Calculated properties

Within DFT-LDA, the (100) surface of ZrMoIr2Si2 (space group Pmn21) (5.7 Å film) is found to have a calculated band gap of 0.0 eV.